Calculated properties

Task: estimate the collision theory for hard spheres 5 Å across result for the gas-phase ligand exchange MoOF4 + Al(N(CH3)2)3 → MoO(N(CH3)2)F3 + Al(N(CH3)2)2F (remark: not checked against measurements; no saddle was found, and the real rate may be far lower; one step's saddle wasn't found in DFT).
Answer: upper-bound log₁₀[k∞(100 °C)/(cm³ molec⁻¹ s⁻¹)] -9.6, upper-bound log₁₀[k∞(200 °C)/(cm³ molec⁻¹ s⁻¹)] -9.6, upper-bound log₁₀[k∞(300 °C)/(cm³ molec⁻¹ s⁻¹)] -9.5 and upper-bound log₁₀[k∞(400 °C)/(cm³ molec⁻¹ s⁻¹)] -9.5

Task: estimate the collision-limit rate theory on PW6B95-D3(BJ)//ωB97X-D3(BJ) result for the protonolysis reaction RhCl(CO)₂(g) + HBr(g) → RhBr(CO)₂(g) + HCl(g) (remark: the same calculation in ωB97M-V missed its lab check on rates; no saddle was found, and the real rate may be far lower).
Answer: upper-bound log₁₀[k∞(100 °C)/(cm³ molec⁻¹ s⁻¹)] -9.5, upper-bound log₁₀[k∞(200 °C)/(cm³ molec⁻¹ s⁻¹)] -9.5, upper-bound log₁₀[k∞(300 °C)/(cm³ molec⁻¹ s⁻¹)] -9.4 and upper-bound log₁₀[k∞(400 °C)/(cm³ molec⁻¹ s⁻¹)] -9.4

Q: What does collision-limit rate theory on r2SCAN-D4//ωB97X-D3(BJ) give for the gas-phase formation of TaH₃I₂ and BH₂I from TaH₂I₃ and BH₃ via ligand exchange (remark: not checked against measurements; no saddle was found, and the real rate may be far lower; the pair may be trapped as a complex)?
A: The upper-bound log₁₀[k∞(100 °C)/(cm³ molec⁻¹ s⁻¹)] is -19.3, the upper-bound log₁₀[k∞(200 °C)/(cm³ molec⁻¹ s⁻¹)] is -16.8, the upper-bound log₁₀[k∞(300 °C)/(cm³ molec⁻¹ s⁻¹)] is -15.1 and the upper-bound log₁₀[k∞(400 °C)/(cm³ molec⁻¹ s⁻¹)] is -13.9.

Task: estimate the collision-limit rate theory on CCSD(T)//ωB97X-D3(BJ) result for the gas-phase ligand exchange MoHCl3 + BH3 → MoH2Cl2 + BH2Cl (remark: not checked against measurements; no saddle was found, and the real rate may be far lower).
Answer: upper-bound log₁₀[k∞(100 °C)/(cm³ molec⁻¹ s⁻¹)] -15.1, upper-bound log₁₀[k∞(200 °C)/(cm³ molec⁻¹ s⁻¹)] -13.5, upper-bound log₁₀[k∞(300 °C)/(cm³ molec⁻¹ s⁻¹)] -12.6 and upper-bound log₁₀[k∞(400 °C)/(cm³ molec⁻¹ s⁻¹)] -11.8